First-principles data

| Compound | Space group | Functional | Remark | Average high-frequency dielectric constant | Directionally averaged lattice thermal conductivity κL at room temperature [W/(m·K)] | 300 K lattice thermal conductivity (LTC) transverse to the c axis [W/(m·K)] | Lattice contribution to the c-axis thermal conductivity at room temperature [W/(m·K)] | Direction-averaged lattice contribution to the thermal conductivity at room temperature with every element isotopically pure [W/(m·K)] | Static refractive index n(0) averaged over directions |
|---|---|---|---|---|---|---|---|---|---|
| InBN2 | P-4m2, No. 115 | DFT (PBEsol) | doubtful | 8.510 | 39.09 | 42.60 | 32.06 | 39.45 | 2.917 |